Simulation summary

the trigonal Co2AlSi2(0001)/zircon-type HfSiO4(100) interface was studied in r²SCAN+rVV10 (remark: this method failed a lab check: work of separation), where its W_sep equals 0.74 J m-2.

the orthorhombic Rh2O3(100)/rosiaite-type PbSb2O6(10-12) interface was studied in r²SCAN+rVV10, where its W_sep equals 1.54 J m-2, its shortest interatomic distance across the interface equals 2.02 Å and its interface dipole potential equals -0.47 eV.

a hexagonal CaIn2P2(0001)/monoclinic TiS3(001) heterostructure was studied in r²SCAN+rVV10 with HSE06 band edges, where its E_v(CaIn2P2) - E_v(TiS3) equals 0.07 eV and its E_c(CaIn2P2) - E_c(TiS3) equals 0.13 eV.

Within DFT-r2SCAN, the TiPt8/Ga2AsP(001) contact is found to have an areal energy density of the interface of 0.32 J m-2.

Within r²SCAN+rVV10 with HSE06 band edges, bcc Nb(110)/proustite Ag3AsS3(11-20) (remark: this method failed a lab check: a barrier's change between two metals on one substrate) is found to have an n-type SBH of 1.55 eV and a p-type SBH of 0.22 eV.

Within DFT-r2SCAN, crystalline VWC2 on amorphous HfO2 with 7 O/nm² between them (remark: a learned potential made the glass) is found to have a work function Φ of the detached electrode of 5.732 eV.

Within r²SCAN+rVV10 with dielectric-dependent hybrid r²SCAN band edges, a tetragonal AgGaSe2(110)/tetragonal CdSiAs2(110) heterostructure (remark: not checked against measurements) is found to have an E_v(AgGaSe2) - E_v(CdSiAs2) of -0.54 eV and an E_c(AgGaSe2) - E_c(CdSiAs2) of -0.47 eV.

Within HSE06 + SOC, the CdTe0.9375Se0.0625/Hg0.5Mg0.5Se0.125Te0.875 heterojunction grown on CdTe(001) is found to have an E_c(Hg0.5Mg0.5Se0.125Te0.875) - E_c(CdTe0.9375Se0.0625) of -0.113 eV, an E_v(CdTe0.9375Se0.0625) - E_v(Hg0.5Mg0.5Se0.125Te0.875) of 0.030 eV, a calculated energy gap of CdTe0.9375Se0.0625 of 1.199 eV and a calculated energy gap of Hg0.5Mg0.5Se0.125Te0.875 of 1.115 eV.